Computed values

When the reaction PhEt* + O* → cyclo[C(CHCH3)CHCHCHCHCH]* + OH* on Ru(10-11) (PhEt: ethylbenzene) is calculated with optB88-vdW//rev-vdW-DF2 (remark: not checked against measurements), the reaction energy E_rxn, non-interacting separate adsorbates is -0.08 eV.
We ran rev-vdW-DF2 on *C6H6 + *O → *cyclo[CCHCHCHCHCH] + *OH on the (111) facet of Mo (remark: not checked against measurements) and found that its reaction energy E_rxn, non-interacting separate adsorbates is 0.69 eV.